We ran r2SCAN+rVV10 shifted to the HSE06 gap on C16H16CuN2O10 in P-1 and found that its index of refraction at 589 nm along a principal axis tilted 34° from b is 1.49, its refractive index at 589 nm in a direction 36° from the a axis is 1.90 and its index of refraction at 589 nm for light polarized 20° from the c-axis is 2.28.
When Cs2 Ge1 O1 S1 Se1 in C2/m, #12 is calculated with r2SCAN+rVV10 shifted to the HSE06 gap, the real part of the refractive index for E ∥ b at 589 nm is 1.82, the index of refraction at 589 nm for light polarized 63° from the c-axis is 1.93 and the refractive index at 589 nm in a direction 23° from the a axis is 2.09.